tetragonal Li2SrSnS4 in No. 121, at 2 gigapascals; PBE+D3; directionally averaged hole effective mass (harmonic mean) 0.749 mₑ
tetragonal ordered Cd0.5Zn0.5O in No. 115; PBE0; calculated minimum direct energy gap 2.140 eV
tetragonal NiCu3Al4 in No. 123, (110) plane strained biaxially by +0.75%; GGA-PBE; N(E) within ~0.2 eV of EF 0.236 states/eV per atom
β-titanium trichloride in No. 193; PBE+D3(BJ); calculated density 2.743 g cm⁻³; mean nearest-neighbour distance 2.401 angstrom; unit-cell edge length a 6.180 angstrom; lattice constant c 5.644 angstrom; mean distance between the titanium site and the 6 closest atoms 2.401 angstrom [expt.: a = 6.27, c = 5.82 Å (β, X-ray diffraction); TiCl3 (phase not stated): density 2.66 g/cm³ (298 K, printed as relative density)]
hexagonal Hf9V4Si in No. 194; GGA-PBE; volume 19.4 A^3/atom
trigonal ZrSn4S10 in No. 164, (0001) plane strained biaxially by -1.6%; vdW-DF; E_strained − E_unstrained 5.358 meV/atom; mean in-plane normal stress in the tension-positive convention -2.125 GPa
cubic ordered Ga0.75Al0.25N in No. 215, (001) plane strained biaxially by -2%; GGA-PBEsol; lowest zone-center optical phonon frequency (negative if imaginary) 189.0 1/cm; mean electronic dielectric constant ε∞ 5.444; isotropically averaged refractive index n(λ → ∞) 2.333; birefringence (ne − no) 0.013
hexagonal SnCdSSe in No. 187, at 4 gigapascals; rev-vdW-DF2; N(E) within ~0.2 eV of EF 0.348 states/eV per atom